Computed values

hydroxylated α-cristobalite SiO$_2$(101) with 4.9 single silanols per nm², reaction O-TaCl4* + BEt3 → O-TaEtCl3* + BEt2Cl (ligand swap with a co-reactant; following O-H* + TaCl5 → O-TaCl4* + HCl; the grafted Ta is bonded to one O and one OH of the surface), 1.63 nm² cell / HSE06-D3(BJ)//r²SCAN+rVV10 (remark: not checked against measurements; a higher saddle may lie on the way) / energy barrier measured from the adsorbed state 1.13 eV / saddle-point energy relative to the separated reactants 0.51 eV / activation energy of the reverse reaction starting from the adsorbed products 0.59 eV / ΔE‡_overall, largest rise from any state to a subsequent one, desorption step included 1.13 eV
otherwise H-covered Si(110), reaction SnCl2(g) → SnCl2* (addition to dangling bonds; the Sn atom bridges the two sites) at two bonded surface atoms (bare Si and bare Si), 1.25 nm² cell / HSE06-D3(BJ)//r²SCAN+rVV10 (remark: r2SCAN+rVV10 missed its lab check on barriers; a barrierless path may exist; a lower path may exist) / energy barrier measured from the adsorbed state 0.20 eV / saddle-point energy relative to the separated reactants -0.98 eV / activation energy of the reverse reaction 0.36 eV